| crystal | case | theory | remark | slab energy in excess of the bulk crystal and free H2O at 0 K, divided by the total area of both surfaces [J/m^2] | E_rel w.r.t. monoclinic P21/c bulk and H2O(g) at 0 K [meV per cation] |
|---|---|---|---|---|---|
| freestanding (001)-oriented ZrO2 thin film 8 cation layers thick, cut from the ferroelectric orthorhombic Pca2_1 phase | bulk polarization along c, both surfaces with 2 H2O adsorbed apiece per 27 Å² cell, surface polarity assigned as cleaved | one-shot HSE06 on r²SCAN+rVV10 orbitals and geometries | not checked against measurements; the film left that phase as it relaxed, and what it became depends on the search | -0.198 | 21.2 |
| a free-standing (011) film of 8 cation layers cut from polar orthorhombic (Pca21) Hf0.5Zr0.5O2 | polar axis c, Hf and Zr in alternate planes, 1×2 cell, with 3 × (OH⁻ added on the positive face and H⁺ added on the negative face) per 75 Å² cell | PBEsol on r²SCAN+rVV10 geometries | not checked against measurements; includes the effect of the field from its faces' net charge; it may have no barrier to the lower form; only metastable | 0.903 | 319.4 |